Simulation summary

Compound  Space group  Case  Functional  Result
GaAl2As3  Cm, No. 8  -  r²SCAN  volume 22.8 Å³/atom
PdPtGe  P4/nmm  (100) surface, 9.6 Å film  r2SCAN+SOC  work function 4.90 eV